Formula & Space group & System & Method & Ionization potential [eV] \\
\hline
Bi$_{2}$S$_{3}$ (bismuth sulfide) & Pnma & (1 0 0) surface plane & r2SCAN+rVV10 & 5.79 \\
PbS$_{2}$ (lead sulfide) & P$\bar{3}$m1 & (0001) surface plane & r2SCAN+rVV10 & 6.85 \\
LiGaPo2 & I-42d & (110) surface & r2SCAN+rVV10 & 5.40 \\
EuYSi4N7 & P63mc & (11-20) surface & r²SCAN & 3.65 \\